Simulation summary

Task: estimate the r2SCAN result for Mg₂VBr₆ (P-31m).
Answer: lattice parameter a 6.620 Å and unit cell dimension c 6.019 Å

Task: estimate the r2SCAN result for Sr16H16Br15Cl (I4mm).
Answer: lattice parameter a 11.93 Å and unit cell dimension c 14.62 Å

Q: What does PBE give for a Cu-on-Co substitution (next to 6 Co, 1 Ge and 6 Si) in Co₄GeSi₃ (R3) (1 in 16)?
A: The lattice parameter a is 6.347 Å, the unit cell dimension c is 7.862 Å, the ⟨dNN⟩ (dopant site, 13-fold coordination) is 2.601 Å and the relative change in volume per atom is 0.928 %.

Q: What does PBE give for In substituting for Ge (site 7 of 8) in SnGe4Si (P3m1) (1 in 24)?
A: The lattice parameter a is 4.170 Å and the ⟨dNN⟩ (dopant site, 4-fold coordination) is 2.632 Å.

Q: What does PBE give for Sn3Ge5 (Amm2)?
A: The lattice parameter a is 4.324 Å, the lattice constant b is 8.610 Å, the unit cell dimension c is 12.29 Å, the crystallographic density Dx is 5.223 g/cm3, the mean nearest-neighbour distance is 2.596 Å and the mean nearest-neighbour (NN) distance of tin for a coordination number of 4 is 2.716 Å.

Q: What does PBEsol give for a Sn-on-Sb substitution in Li₂RuSb₂ (Cmcm) (25% Sn) (remark: doubtful)?
A: The lattice parameter a is 6.118 Å, the lattice constant b is 13.45 Å, the unit cell dimension c is 5.075 Å, the ⟨dNN⟩ (dopant site, 10-fold coordination) is 3.042 Å and the relative change in volume per atom is -0.121 %.

Q: What does PBE give for 6H-ZnS (P63mc)?
A: The lattice parameter a is 3.845 Å and the unit cell dimension c is 18.86 Å.
Measurements on it find a = 3.82, c = 18.71 Å (6H).

Q: What does PBEsol give for Zr₃WMo₂N₆ (R3)?
A: The lattice parameter a is 5.100 Å and the unit cell dimension c is 17.38 Å.

Q: What does PBEsol give for In₂NP (P3m1)?
A: The lattice parameter a is 3.820 Å and the unit cell dimension c is 6.372 Å.

Task: estimate the r2SCAN result for a K-on-Ba substitution in Ba₂TaSnO₆ (P4/mmm) (12.5% K).
Answer: lattice parameter a 4.132 Å, unit cell dimension c 8.355 Å, ⟨dNN⟩ (dopant site, 12-fold coordination) 2.972 Å and relative change in volume per atom -1.940 %

Q: What does PBE give for Sc₂Ta₂GaAs (F222)?
A: The lattice parameter a is 5.282 Å, the lattice constant b is 8.913 Å, the unit cell dimension c is 9.314 Å, the crystallographic density Dx is 9.036 g/cm3, the mean nearest-neighbour distance is 2.730 Å and the shortest interatomic distance is 2.641 Å.

Q: What does r2SCAN give for HfSiC₂ (P3m1)?
A: The lattice parameter a is 3.366 Å and the unit cell dimension c is 5.338 Å.

Task: estimate the PBE result for a Zr-on-Ta substitution in TaNbCo₄ (P-3m1) (16.7% Zr).
Answer: lattice parameter a 4.780 Å, unit cell dimension c 7.746 Å, ⟨dNN⟩ (dopant site, 16-fold coordination) 2.852 Å and relative change in volume per atom 0.776 %

Task: estimate the r2SCAN+D3(BJ) result for a Ta-on-Mo substitution (next to 6 S) in MoSSe (P-6m2) (1 in 8).
Answer: lattice parameter a 3.261 Å, unit cell dimension c 12.51 Å, ⟨dNN⟩ (dopant site, 6-fold coordination) 2.444 Å and relative change in volume per atom 0.507 %

Task: estimate the PBE result for Hg substituting for Y in Y2O3 (R-3c) (1 in 12).
Answer: lattice parameter a 5.813 Å, unit cell dimension c 15.24 Å, ⟨dNN⟩ (dopant site, 6-fold coordination) 2.409 Å and relative change in volume per atom 0.656 %

Q: What does PBE give for an Al-on-Si substitution in ZnSiN₂ (P3m1) (under +1.2% of biaxial strain in the (0001) plane (on the ordered crystal's own axes), 1 in 9)?
A: The lattice parameter a is 3.109 Å, the unit cell dimension c is 5.250 Å, the mean dopant–nearest-neighbour distance is 1.806 Å and the relative change in volume per atom is 0.106 %.

Task: estimate the PBE result for an In-on-Ge substitution in Ge₃Si₃N₈ (R3) (1 in 6).
Answer: lattice parameter a 9.529 Å, unit cell dimension c 5.859 Å, ⟨dNN⟩ (dopant site, 4-fold coordination) 2.077 Å and relative change in volume per atom 3.473 %

Q: What does PBEsol give for a Cl-on-O substitution in tetragonal ZrO₂ (1 in 16)?
A: The lattice parameter a is 3.643 Å, the unit cell dimension c is 5.397 Å, the ⟨dNN⟩ (dopant site, 2-fold coordination) is 2.417 Å and the relative change in volume per atom is 7.565 %.

Q: What does PBE give for Ag₃In (P-6m2)?
A: The lattice parameter a is 3.081 Å, the unit cell dimension c is 9.498 Å, the crystallographic density Dx is 9.322 g/cm3, the mean nearest-neighbour distance is 2.938 Å and the shortest interatomic distance is 2.908 Å.

Q: What does PBEsol give for AlBNSb (R3m)?
A: The lattice parameter a is 3.398 Å and the unit cell dimension c is 17.32 Å.

Q: What does LDA give for MnCr₂S₄ (I4₁/amd)?
A: The lattice parameter a is 6.831 Å and the unit cell dimension c is 9.743 Å.

Q: What does PBEsol give for CoV₂Se₄ (C2/m)?
A: The lattice parameter a is 12.46 Å, the lattice constant b is 3.327 Å, the unit cell dimension c is 6.018 Å, the crystallographic density Dx is 7.072 g/cm3, the mean nearest-neighbour distance is 2.393 Å and the β (conventional cell) is 116.2 deg.

Q: What does PBE+D3(BJ) give for SnGeSe₄ (C2/m)?
A: The lattice parameter a is 13.47 Å, the lattice constant b is 3.728 Å, the unit cell dimension c is 6.457 Å, the crystallographic density Dx is 5.890 g/cm3, the mean nearest-neighbour distance is 2.608 Å and the β (conventional cell) is 118.1 deg.

Q: What does PBE give for cubic perovskite RbMgF₃?
A: The lattice parameter a is 4.123 Å, the crystallographic density Dx is 3.952 g/cm3, the mean nearest-neighbour distance is 2.232 Å and the mean nearest-neighbour (NN) distance of rubidium for a coordination number of 12 is 2.915 Å.

Task: estimate the PBEsol result for a Se-on-As substitution in CuAu-ordered Ga₂PAs (25% Se).
Answer: lattice parameter a 3.932 Å, unit cell dimension c 5.598 Å, ⟨dNN⟩ (dopant site, 4-fold coordination) 2.541 Å and relative change in volume per atom 1.426 %

Task: estimate the PBE result for a Te-on-As substitution in InGa₂P₂As (I-4m2) (1 in 5).
Answer: lattice parameter a 4.089 Å, unit cell dimension c 17.41 Å, ⟨dNN⟩ (dopant site, 4-fold coordination) 2.726 Å and relative change in volume per atom 2.766 %

Q: What does r2SCAN give for Sn₂Ge₂C (Cm)?
A: The lattice parameter a is 12.95 Å, the lattice constant b is 3.912 Å, the unit cell dimension c is 9.850 Å and the β (conventional cell) is 118.9 deg.

Task: estimate the PBEsol result for Ga₂PSb (P3m1).
Answer: lattice parameter a 4.068 Å, unit cell dimension c 6.739 Å, crystallographic density Dx 5.024 g/cm3, mean nearest-neighbour distance 2.434 Å and shortest interatomic distance 2.361 Å

Q: What does PBEsol give for a B-on-Si substitution (site 4 of 4) in SnSi₄C₃Ge₂ (Cm) (1 in 12)?
A: The lattice parameter a is 5.938 Å, the lattice constant b is 3.429 Å, the unit cell dimension c is 14.67 Å, the mean dopant–nearest-neighbour distance is 1.640 Å and the relative change in volume per atom is -2.424 %.

Q: What does PBEsol give for a Se-on-S substitution (site 1 of 2) in InGaS₃ (R32) (1 in 18)?
A: The lattice parameter a is 6.389 Å, the unit cell dimension c is 17.11 Å, the ⟨dNN⟩ (dopant site, 4-fold coordination) is 2.646 Å and the relative change in volume per atom is 0.874 %.

Q: What does LDA give for HfWN (P31m)?
A: The lattice parameter a is 5.236 Å and the unit cell dimension c is 4.937 Å.

Task: estimate the PBE result for a Pt-on-Cu substitution in LaCu₂Si₂ (I4/mmm) (1 in 10).
Answer: lattice parameter a 4.174 Å, unit cell dimension c 9.972 Å, ⟨dNN⟩ (dopant site, 4-fold coordination) 2.456 Å and relative change in volume per atom 0.835 %